When Ag<sub>5</sub>HCl<sub>4</sub> (I4/mmm) is calculated with PBEsol, the elastic constant C44 is 4.43 GPa, the Poisson's ratio (Hill average) is 0.424, the longitudinal speed of sound in a polycrystal is 2.900 km/s, the transverse speed of sound in a polycrystal is 1.056 km/s and the elastic Debye temperature is 134.8 K.
We ran PBEsol on Hg<sub>3</sub>ZnTe<sub>4</sub> (R3m) and found that its elastic constant C44 is 13.88 GPa, its Poisson's ratio (Hill average) is 0.341, its longitudinal speed of sound in a polycrystal is 2.933 km/s, its transverse speed of sound in a polycrystal is 1.441 km/s and its elastic Debye temperature is 150.3 K.
When Ba<sub>3</sub>Au<sub>2</sub>Zn<sub>2</sub>P<sub>4</sub> (P-3m1) is calculated with MACE-MPA-0 (machine-learned potential), the elastic constant C44 is 29.35 GPa, the Poisson's ratio (Hill average) is 0.280, the longitudinal speed of sound in a polycrystal is 3.954 km/s, the transverse speed of sound in a polycrystal is 2.184 km/s and the elastic Debye temperature is 249.1 K.
When Ba4Sb2S (I4/mmm) is calculated with PET-MAD-S 1.6 (machine-learned potential), the elastic constant C44 is 5.41 GPa and the Poisson's ratio (Hill average) is 0.310.
When NaTi<sub>2</sub>Cl<sub>6</sub> (P-31m) is calculated with PBEsol (remark: doubtful: it relaxed to a cell whose proportions differ from the given one's by over 8%), the elastic constant C44 is 9.91 GPa, the largest spin moment on one atom is 1.148 μB, the Poisson's ratio (Hill average) is 0.288, the longitudinal speed of sound in a polycrystal is 3.981 km/s, the transverse speed of sound in a polycrystal is 2.173 km/s and the elastic Debye temperature is 254.1 K.
We ran PBEsol on Pd<sub>3</sub>Si (Pm-3m) and found that its elastic constant C44 is 94.33 GPa, its Poisson's ratio (Hill average) is 0.341, its longitudinal speed of sound in a polycrystal is 5.451 km/s, its transverse speed of sound in a polycrystal is 2.678 km/s and its elastic Debye temperature is 372.3 K.
When nickel digermanide (Fm-3m) is calculated with PBEsol, the elastic constant C44 is 36.87 GPa, the Poisson's ratio (Hill average) is 0.371, the longitudinal speed of sound in a polycrystal is 4.829 km/s, the transverse speed of sound in a polycrystal is 2.186 km/s and the elastic Debye temperature is 296.4 K.
When La2Ni4GaSi3 (P-4m2) is calculated with MACE-MPA-0 (machine-learned potential), the elastic constant C44 is 55.64 GPa, the Poisson's ratio (Hill average) is 0.302, the longitudinal speed of sound in a polycrystal is 4.914 km/s, the transverse speed of sound in a polycrystal is 2.618 km/s and the elastic Debye temperature is 341.4 K.
When Al<sub>5</sub>SeP<sub>4</sub> (R-3m) is calculated with PET-MAD-S 1.6 (machine-learned potential), the elastic constant C44 is 51.70 GPa, the Poisson's ratio (Hill average) is 0.256, the longitudinal speed of sound in a polycrystal is 7.287 km/s, the transverse speed of sound in a polycrystal is 4.176 km/s and the elastic Debye temperature is 539.7 K.
We ran SevenNet-l3i5+D3(BJ) (machine-learned potential) on Zn<sub>3</sub>SiO<sub>2</sub>F<sub>6</sub> (P-3m1) and found that its elastic constant C44 is 25.06 GPa and its Poisson's ratio (Hill average) is 0.287.
When Pd3Al (Pm-3m) (on the lattice of Pd3Sn) is calculated with BEEF-vdW, the elastic constant C44 is 46.60 GPa, the Poisson's ratio (Hill average) is 0.335, the longitudinal speed of sound in a polycrystal is 3.810 km/s, the transverse speed of sound in a polycrystal is 1.898 km/s and the elastic Debye temperature is 247.2 K.
We ran r2SCAN on U<sub>2</sub>RuC<sub>2</sub> (I4/mmm) (remark: doubtful) and found that its elastic constant C44 is 17.30 GPa, its Poisson's ratio (Hill average) is 0.392, its longitudinal speed of sound in a polycrystal is 4.199 km/s, its transverse speed of sound in a polycrystal is 1.771 km/s and its elastic Debye temperature is 242.2 K.
When Fe<sub>2</sub>Al<sub>3</sub> (I4/mmm) is calculated with r2SCAN, the elastic constant C44 is 149.4 GPa, the largest spin moment on one atom is 0.057 μB, the Poisson's ratio (Hill average) is 0.019, the longitudinal speed of sound in a polycrystal is 6.410 km/s, the transverse speed of sound in a polycrystal is 4.489 km/s and the elastic Debye temperature is 632.2 K.
When Ge<sub>4</sub>S<sub>2</sub>SeTe (R3m) is calculated with PET-OMat-S (machine-learned potential), the elastic constant C44 is 25.51 GPa, the Poisson's ratio (Hill average) is 0.268, the longitudinal speed of sound in a polycrystal is 3.467 km/s, the transverse speed of sound in a polycrystal is 1.951 km/s and the elastic Debye temperature is 225.3 K.
We ran r2SCAN on Y<sub>3</sub>O<sub>2</sub> (R-3m) (with the lattice vectors of Y<sub>3</sub>N<sub>2</sub>) and found that its elastic constant C44 is 41.18 GPa, its Poisson's ratio (Hill average) is 0.260, its longitudinal speed of sound in a polycrystal is 5.167 km/s, its transverse speed of sound in a polycrystal is 2.941 km/s and its elastic Debye temperature is 367.9 K.
We ran MACE-MPA-0 (machine-learned potential) on CdSn<sub>2</sub>Se<sub>3</sub> (I4/mmm) and found that its elastic constant C44 is 11.37 GPa, its Poisson's ratio (Hill average) is 0.316, its longitudinal speed of sound in a polycrystal is 3.376 km/s, its transverse speed of sound in a polycrystal is 1.751 km/s and its elastic Debye temperature is 196.0 K.
When NbCr<sub>4</sub>Mo<sub>5</sub> (P4/mmm) is calculated with PET-OMat-S (machine-learned potential), the elastic constant C44 is 75.87 GPa, the Poisson's ratio (Hill average) is 0.324, the longitudinal speed of sound in a polycrystal is 6.250 km/s, the transverse speed of sound in a polycrystal is 3.192 km/s and the elastic Debye temperature is 437.6 K.
We ran SevenNet-0 (machine-learned potential) on YbPd<sub>2</sub>Pt (P4/mmm) and found that its elastic constant C44 is 49.57 GPa, its Poisson's ratio (Hill average) is 0.375, its longitudinal speed of sound in a polycrystal is 3.506 km/s, its transverse speed of sound in a polycrystal is 1.570 km/s and its elastic Debye temperature is 205.2 K.
We ran EAM (force field) on Co4Ag3 (R-3m) and found that its elastic constant C44 is 43.91 GPa, its Poisson's ratio (Hill average) is 0.349, its longitudinal speed of sound in a polycrystal is 4.720 km/s, its transverse speed of sound in a polycrystal is 2.275 km/s and its elastic Debye temperature is 316.8 K.
When Hf<sub>3</sub>CrAl<sub>2</sub>C<sub>2</sub> (P3m1) is calculated with SevenNet-0 (machine-learned potential), the elastic constant C44 is 68.79 GPa, the Poisson's ratio (Hill average) is 0.309, the longitudinal speed of sound in a polycrystal is 4.811 km/s, the transverse speed of sound in a polycrystal is 2.527 km/s and the elastic Debye temperature is 339.6 K.
We ran SevenNet-l3i5 (machine-learned potential) on CaBi2NbO6 (R3) and found that its elastic constant C44 is 25.05 GPa, its Poisson's ratio (Hill average) is 0.330, its longitudinal speed of sound in a polycrystal is 3.498 km/s, its transverse speed of sound in a polycrystal is 1.761 km/s and its elastic Debye temperature is 238.0 K.
We ran MACE-MPA-0 (machine-learned potential) on Hf<sub>6</sub>GaAs<sub>2</sub> (P3) and found that its elastic constant C44 is 88.78 GPa, its Poisson's ratio (Hill average) is 0.304, its longitudinal speed of sound in a polycrystal is 4.196 km/s, its transverse speed of sound in a polycrystal is 2.228 km/s and its elastic Debye temperature is 277.1 K.
We ran PET-OMAD-S (machine-learned potential) on Au3InSnBi (R3) and found that its elastic constant C44 is 9.42 GPa, its Poisson's ratio (Hill average) is 0.445, its longitudinal speed of sound in a polycrystal is 2.762 km/s, its transverse speed of sound in a polycrystal is 0.866 km/s and its elastic Debye temperature is 104.0 K.
When BeMnO<sub>2</sub> (I-42d) is calculated with r2SCAN (remark: not the ground state), the elastic constant C44 is 103.6 GPa, the largest spin moment on one atom is 4.457 μB, the Poisson's ratio (Hill average) is 0.328, the longitudinal speed of sound in a polycrystal is 7.758 km/s, the transverse speed of sound in a polycrystal is 3.929 km/s and the elastic Debye temperature is 617.0 K.